compound & symmetry & functional & net magnetic moment μ [μB/atom] \\
\hline
Co₂CuGe₃ & #193 & r²SCAN & 0.00 \\